{"compound": "C40 titanium disilicide", "system": "dilute P solute", "method": "DFT (r2SCAN)", "solution energy of P relative to its pure element [eV]": -0.72, "ΔH_sol(P) at saturation [eV]": 0.31, "ΔV per P atom [Å^3]": -1.7}
{"compound": "PtSi2", "space_group": "Pnnm", "system": "dilute P solute", "method": "DFT (r2SCAN)", "solution energy of P relative to its pure element [eV]": -0.24, "ΔH_sol(P) at saturation [eV]": 0.44, "ΔV per P atom [Å^3]": -1.2}
{"compound": "TiZrN2", "space_group": "R-3m", "system": "dilute P solute", "method": "DFT (PBEsol)", "solution energy of P relative to its pure element [eV]": 0.89, "ΔH_sol(P) at saturation [eV]": 2.66, "ΔV per P atom [Å^3]": 11.6}
{"compound": "HfGe", "space_group": "Pnma", "system": "dilute P solute", "method": "DFT (r2SCAN)", "solution energy of P relative to its pure element [eV]": -0.59, "ΔH_sol(P) at saturation [eV]": 0.95, "ΔV per P atom [Å^3]": -2.5, "excess of the dissolution enthalpy at saturation over its element-referenced value [eV]": 1.54}
{"compound": "TiTa2C3", "space_group": "Immm", "system": "dilute P solute", "method": "DFT (r2SCAN)", "solution energy of P relative to its pure element [eV]": 0.99, "ΔH_sol(P) at saturation [eV]": 2.44, "ΔV per P atom [Å^3]": 9.9}
{"compound": "Zr3HfN4", "space_group": "R-3m", "system": "dilute P solute", "method": "DFT (r2SCAN)", "solution energy of P relative to its pure element [eV]": -0.38, "ΔH_sol(P) at saturation [eV]": 2.50, "ΔV per P atom [Å^3]": 12.4}
{"compound": "Ti2GeSi", "space_group": "P21/m", "system": "dilute P solute", "method": "DFT (r2SCAN)", "solution energy of P relative to its pure element [eV]": -0.78, "ΔH_sol(P) at saturation [eV]": 0.52, "ΔV per P atom [Å^3]": -2.2}
{"compound": "Ni7PtSi8", "space_group": "P-1", "system": "dilute P solute", "method": "DFT (r2SCAN)", "solution energy of P relative to its pure element [eV]": -0.12, "ΔH_sol(P) at saturation [eV]": 0.52, "ΔV per P atom [Å^3]": 0.0}